DFT results

crystal, space group, theory, remark, formation enthalpy [eV per atom]
Cs4ZnHgCl8, "Pm, No. 6", DFT (PBEsol), -, -1.63
YNi2B2C, "I4/mmm, No. 139", DFT (PBE), doubtful: it includes the strain energy of another functional's geometry, -0.54